a freestanding (001)-oriented antipolar Pbca Hf0.5Zr0.5O2 thin film with a thickness of 6 cation layers (indexed on a 10.0 × 5.2 × 5.1 Å cell, Hf and Zr in alternate planes, bare, doped with 2 N for O and 1 O vacancy per 53 Å² cell, dopants in the middle layers) was studied in LDA on r2SCAN+rVV10 geometries (remark: not checked against measurements; the doped film is only metastable; includes a lasting rearrangement of the host; includes a rearrangement of a face), where its reaction energy for N doping by NH3 with H2O given off equals 3.034 eV per N and its magnitude of the doping-induced change in the vacuum-level step equals 0.44 eV.
Within PBEsol on r2SCAN+rVV10 geometries, an unsupported 6-cation-layer ZrO2 (101) slab cleaved from the tetragonal P42/nmc phase (indexed on a 3.6 × 3.6 × 5.2 Å cell, bare, doped with 1 N for O and 1 F for O per 45 Å² cell, dopants in the middle layers) (remark: not checked against measurements) is found to have a N solution energy with HF and NH3 as sources and H2O as sink of 1.725 eV per N and a magnitude of the doping-induced change in the vacuum-level step of 0.17 eV.